First-principles data

With r2SCAN, we obtain for HfZrS2Se2 (space group Cm) (remark: doubtful) an effective mass of electrons of 0.59 m_0.
With PBE+D3(BJ), we obtain for trigonal ordered GaTe₀.₅Se₀.₅ (space group P3m1, #156) an effective mass of electrons of 0.08 m_0.
With vdW-DF2, we obtain for WMoTe4 (space group Pmma) an effective mass of electrons of 0.74 m_0.
Calculations on cubic BeZn₃S₄ (space group P4̄3m, #215) with TPSS yield an effective mass of electrons of 0.23 m_0.
With r2SCAN, we obtain for a two-dimensional structure of ordered AlTe₀.₅Se₀.₃₇₅S₀.₁₂₅ an effective mass of electrons of 0.46 m_0.
Calculations on chalcopyrite-type ZnGeP₂ with r2SCAN+D3(BJ) yield an effective mass of electrons of 0.35 m_0.
With PBE+D3(BJ), we obtain for trigonal LiAgI₂O₆ (space group P3, #143) an effective mass of electrons of 1.09 m_0.
With PBE+D3(BJ), we obtain for a two-dimensional structure of trigonal CuI (space group P3m1, #156) (2 layers) an effective mass of electrons of 0.30 m_0.
With WC, we obtain for rhombohedral ordered AgTa₀.₅Nb₀.₅O₃ (space group R3, #146) an effective mass of electrons of 0.55 m_0.
With PBE, we obtain for orthorhombic ordered Sn₀.₅Ge₀.₅Se₀.₅Te₀.₅ (space group Pmc2₁, #26) (remark: doubtful) an effective mass of electrons of 0.18 m_0.
Calculations on orthorhombic YSc₂AlN₄ (space group Pmmm, #47) with PBE (remark: doubtful: the gap is so narrow that the bands may be inverted) yield an effective mass of electrons of 0.27 m_0.
Calculations on tetragonal HgInGaTe₄ (space group I4̄, #82) with r2SCAN yield an effective mass of electrons of 0.11 m_0.
Calculations on orthorhombic ordered In₀.₄Al₀.₆Sb (space group Imm2, #44) with rev-vdW-DF2 yield an effective mass of electrons of 0.03 m_0.
Calculations on a two-dimensional structure of monoclinic ordered Na₀.₅Li₀.₅NbBr₆ (space group Pc, #7) (1 layer) with PBE+D3(BJ) (remark: doubtful) yield an effective mass of electrons of 1.69 m_0.
Calculations on a sheet of r-BN (space group R3m) (2 layers) with LDA (remark: doubtful) yield an effective mass of electrons of 0.52 m_0.
Calculations on Li4AlGa3O8 (space group P1) with r2SCAN yield an effective mass of electrons of 0.44 m_0.
With GLLB-SC, we obtain for BiSbSe3 (space group R3m) (remark: doubtful: the gap is so narrow that the bands may be inverted) an effective mass of electrons of 0.11 m_0.
With r2SCAN, we obtain for ScNbO4 (space group C2/c) an effective mass of electrons of 1.55 m_0.
Calculations on tetragonal ordered PbZr₀.₅Hf₀.₅O₃ (space group P4mm, #99) with RPBE yield an effective mass of electrons of 0.33 m_0.
With PBE, we obtain for tetragonal Cs₂HI (space group P4/mbm, #127) an effective mass of electrons of 0.64 m_0.
With PBEsol, we obtain for Be2LaScO5 (space group Cc) an effective mass of electrons of 1.28 m_0.
With PBE+D3, we obtain for a two-dimensional structure of monoclinic SnHgSe₂ (space group Cm, #8) (1 layer) an effective mass of electrons of 0.35 m_0.
Calculations on monoclinic ordered Sn₀.₁₂₅Ge₀.₁₂₅Si₀.₇₅C (space group Cm, #8) with PBE+D3 (remark: doubtful) yield an effective mass of electrons of 0.30 m_0.
Calculations on monoclinic ordered Sn₀.₅Ge₀.₅Se (space group P2₁/m, #11) with GLLB-SC (remark: doubtful) yield an effective mass of electrons of 0.23 m_0.